When Ti3ReS8 (P-6m2) is calculated with optB86b-vdW, the net magnetic moment is 0.00 μB/atom.

We ran r2SCAN on LaAlTa2Se8 (C2) and found that its volume is 26.4 Å³/atom.